Computed values

formula  symmetry  functional  remark  result
tetragonal La2Pd2Tl  P4/mbm  DFT-PBEsol  doubtful  density of states within about 0.2 eV of the Fermi level 0.556 states/eV per atom
Mn3CdGe2  P6/mmm  DFT (LDA)  -  density of states within about 0.2 eV of the Fermi level 0.947 states/eV per atom; spin polarisation near the Fermi level 6.74 %; shear modulus (Hill average) 73.25 GPa; Young's modulus (Hill average) 178.8 GPa; elastic constant C11 174.5 GPa; elastic constant C12 31.87 GPa